Computed values

Calculations on Zr2Pt2SnSi (space group R3m) with DFT (PBEsol) yield a formation energy from the elements of -1.04 eV atom⁻¹. Calculations on tetragonal Li2NaRbSe2 (space group P4mm, no. 99) with PET-OMat-S (machine-learned potential) yield a formation energy from the elements of -1.16 eV atom⁻¹. Calculations on orthorhombic Sc2Si3 (space group Fdd2, no. 43) with PET-OMAD-S (machine-learned potential) yield a formation energy from the elements of -0.71 eV atom⁻¹. With PET-OMAD-S (machine-learned potential), we obtain for trigonal Be3S5SeZn3 (space group P3m1, no. 156) a formation energy from the elements of -0.87 eV atom⁻¹. With MACE-MPA-0 (machine-learned potential), we obtain for monoclinic O5Sb2Sr2 (space group C2/m, no. 12) a formation energy from the elements of -2.09 eV atom⁻¹. Calculations on Pb4HgS3Se2 (space group I4mm) with HSE06 hybrid DFT yield a formation energy from the elements of -0.46 eV atom⁻¹. With r2SCAN meta-GGA, we obtain for Hf4Si3Ge (space group Pm) a formation energy from the elements of -0.81 eV atom⁻¹. With DFT (PBEsol), we obtain for hexagonal FInSe (space group P63mc, no. 186) a formation energy from the elements of -1.29 eV atom⁻¹. Calculations on tetragonal C3Cr4NTi4 (space group I4mm, no. 107) with vdW-DF-cx (remark: doubtful: it includes the strain energy of another functional's geometry) yield a formation energy from the elements of -0.87 eV atom⁻¹. Calculations on orthorhombic Al3As3In2Sb2 (space group Imm2, no. 44) with DFT (PBEsol) yield a formation energy from the elements of -0.21 eV atom⁻¹. With DFT (PBEsol), we obtain for orthorhombic As2La3N (space group Immm, no. 71) a formation energy from the elements of -1.32 eV atom⁻¹. Calculations on tetragonal Au3Hf2Zn (space group P4mm, no. 99) with MACE-MPA-0 (machine-learned potential) yield a formation energy from the elements of -0.41 eV atom⁻¹.